PET-OMAD-S (machine-learned potential) gives trigonal ordered In$_{0.5}$Al$_{0.5}$P$_{0.5}$Sb$_{0.5}$ in P3m1 (+2.25% biaxial strain parallel to (11$\bar{2}$0), zero out-of-plane strain) (remark: without LO-TO splitting) a highest zone-center phonon of 374 cm-1.
PBE predicts that trigonal Al1 Cu1 Ti2 in P3m1 has a density of states within about 0.2 eV of the Fermi level of 0.600 states/eV per atom, a mean Fermi velocity of 2.578 10⁵ m/s, a Drude plasma energy (mean over directions) of 2.755 eV, a Drude plasma energy (in the basal plane) of 3.215 eV, a Drude plasma energy (along c) of 1.446 eV and a resistivity times mean free path, ρλ (mean over directions) of 19.16 10⁻¹⁶ Ω m².